DFT results

When triclinic NaPdH2F8 (P-1, triclinic) is calculated with r²SCAN+rVV10 shifted to the HSE06 gap, the n(0) is 2.07, the ε_∞ is 4.29, the long-wavelength Δn is 0.667, the Δn(589 nm) is 1.425, the direct optical absorption onset E_onset at 1 μm⁻¹ is 1.73 eV and the theoretical optical absorption onset relative to E_g is 0.11 eV.

We ran r2SCAN on Y3Ga4Ge2 (P-62m) and found that its width of the hyperbolic frequency range is 0.00 eV and its interband ε_2 averaged over 800–2500 nm is 50.